Computed values

1. aqueous cleavage of the Si-O bond of Si(OSi(OH)3)F2-OSi(OH)3 (a cluster model of SiO2) by water, model with 3 extra explicit waters, reacting associatively in pure water: B3LYP-D4/C-PCM (remark: this method missed its lab check) Gibbs energy rise at 25 °C (between the two points that set ωB97M-V's barrier) 29.7 kJ/mol
2. Si–Si scission by HF$_{2}$⁻(aq) at Si(OH)-Si in a Si(111) cluster model (corner site, H-terminated Si10 cage), 3 added explicit waters, c(etchant) = 1 mol/L, along the associative path: B3LYP-D4/C-PCM (remark: this method missed its lab check) Gibbs energy rise at 25 °C (between the two points that set ωB97M-V's barrier) 84.9 kJ/mol
3. aqueous hydrolysis of the Si-O bond of Si(NH$_{2}$)(OH)$_{2}$-OSiH$_{3}$ (SiON cluster model) assisted by H$_{3}$PO$_{4}$, 3 added explicit waters, c(etchant) = 1 mol/L, along the associative path: B3LYP-D4/C-PCM (remark: this method missed its lab check; probably overstates the barrier, as another protonated group would leave first) Gibbs energy rise at 25 °C (between the two points that set ωB97M-V's barrier) 52.1 kJ/mol
4. aqueous cleavage of the Si-H bond of Si-H on the dimer of a nine-atom cage cut from Si(100) and capped with H (a cluster model of silicon) by HF, adduct-free direct pathway, 1 M etchant, 3 added explicit waters: B3LYP-D4/C-PCM (remark: this method missed its lab check) Gibbs energy rise at 25 °C (between the two points that set ωB97M-V's barrier) 135.2 kJ/mol
5. the aqueous cleavage of the Si-Si bond of Si(OH)3-SiH3 (a cluster model of silicon) by water, 3 further explicit waters, in pure water, associative path: B3LYP-D4/C-PCM (remark: this method missed its lab check) Gibbs energy rise at 25 °C (between the two points that set ωB97M-V's barrier) 107.5 kJ/mol
6. aqueous cleavage of the Si-Ge bond of Si(OSiH3)3-GeH3 (a cluster model of SiGe under its native oxide) by F⁻, 3 added explicit waters, c(etchant) = 1 mol/L, along the associative path: B3LYP-D4/C-PCM (remark: this method missed its lab check; rough, as its top isn't a saddle; ωB97M-V's barriers for Ge and SiGe are far above those from measured etch rates) Gibbs energy rise at 25 °C (between the two points that set ωB97M-V's barrier) 40.7 kJ/mol
7. water-induced Si–Si backbond rupture in an aqueous medium at a Si(100) site modeled as Si(OH)F-Si on an edge of a Si10 cage with H termination, in neat water with 3 additional explicit waters, direct route without adduct formation: B3LYP-D4/C-PCM (remark: this method missed its lab check) Gibbs energy rise at 25 °C (between the two points that set ωB97M-V's barrier) 93.6 kJ/mol
8. aqueous cleavage of the B-N bond of B(OH)2-NHB(NH2)2 (a cluster model of boron nitride) by HF, 3 added explicit waters, c(etchant) = 1 mol/L, along the associative path: B3LYP-D4/C-PCM (remark: this method missed its lab check) Gibbs energy rise at 25 °C (between the two points that set ωB97M-V's barrier) 54.8 kJ/mol
9. aqueous cleavage of the Si-O bond of Si(OH)2-O in the ring Si(OH)2O(Si(OH)2O)3 (a cluster model of SiO2) by HF2⁻, 3 added explicit waters, c(etchant) = 1 mol/L, along the associative path: B3LYP-D4/C-PCM (remark: this method missed its lab check) Gibbs energy rise at 25 °C (between the two points that set ωB97M-V's barrier) 62.5 kJ/mol
10. breaking of the Si-Sn bond in a cluster model of SiGeSn, SiH$_{2}$(OH)-SnH$_{3}$, on reaction with HF in the aqueous phase, 3 added explicit waters, c(etchant) = 1 mol/L, along the associative path: B3LYP-D4/C-PCM (remark: this method missed its lab check) Gibbs energy rise at 25 °C (between the two points that set ωB97M-V's barrier) 64.8 kJ/mol
11. the aqueous oxidation of the Ge-Si bond of Ge(SiH3)(OH)2-SiH3 (a cluster model of SiGe) by H2O2, 6 further explicit waters, etchant at 1 mol/L, multistep oxidation: B3LYP-D4/C-PCM (remark: this method missed its lab check; ωB97M-V's barriers for Ge and SiGe are far above those from measured etch rates) Gibbs energy rise at 25 °C (between the two points that set ωB97M-V's barrier) 79.2 kJ/mol
12. aqueous cleavage of the Si-O bond of Si(CH3)3-OSiH3 (a cluster model of a low-k organosilicate) by water (helped by NH4⁺), adduct-free direct pathway, 1 M etchant, 3 added explicit waters: B3LYP-D4/C-PCM (remark: this method missed its lab check) Gibbs energy rise at 25 °C (between the two points that set ωB97M-V's barrier) 129.4 kJ/mol